Calculated properties

hydroxylated m-HfO2(-111) with 2.3 terminal OH, 2.3 bridging OH and 2.3 H2O per nm², surface Hf atom (bonded to 6 O, and to Cl of the adsorbate; 2.0 Å below the adsorbate-free surface's top heavy atom) beside intact adsorbed HfCl4, coverage 0.76 per nm² by r2SCAN ΔSCF on r2SCAN+rVV10 geometries (remark: its lab check passed, but had no case like this; its calibration, in a metal, may not carry over; a bond of the surface opens; less sure for a transition metal in a compound) → core-level Hf 4f7/2 binding energy (from the vacuum level of the adsorbate-free surface, calibrated to one measured line) 21.20 eV